Simulation summary

| Crystal | Space group | System | Theory | Result | expt. |
|---|---|---|---|---|---|
| tetragonal Na2Ca2Ta3O10 | I4/mmm | - | r²SCAN | bulk modulus 132 GPa | - |
| monoclinic ZnC5PO3NH6Cl2 | P2_1/c | - | r2SCAN+D4 | formation energy per atom -0.7 eV per atom | - |
| tetragonal Ga4GeSb2Se | I-42m | - | r²SCAN | high-frequency dielectric constant ε∞ (r2SCAN) 14.43 | - |
| AlVO4-type AlPO4 | - | - | HSE | calculated band gap Eg 7.7 eV | AlPO4 (phase not stated): optical gap 8.1 eV |
| cubic K2Pb2O3 | I2_13 | - | r2SCAN+rVV10 | formation energy per atom -1.4 eV per atom | - |
| PdRhO2 | R-3m | (11-20) surface | r²SCAN | electron work function 4.6 eV | - |
| triclinic Ca2TiSnGe2O10 | P-1 | - | G0W0 from r2SCAN | offset of the lowest direct bandgap above the fundamental bandgap in one-shot GW before excitonic corrections 0.05 eV | - |
| orthorhombic BaZnOS | Cmcm | - | r²SCAN | formation energy per atom -2.1 eV per atom | - |
| V3Te4 | C2/m | - | r2SCAN+rVV10 | formation energy per atom -0.6 eV per atom | - |
| orthorhombic AlGeS | Cmcm | - | r²SCAN | formation energy per atom -0.6 eV per atom | - |
| Ti3Nb2MoB4 | Amm2 | - | r²SCAN | formation energy per atom -0.7 eV per atom | - |
| tetragonal Zr2Zn | I4/mmm | (110) slab | r²SCAN | electron work function 4.1 eV | - |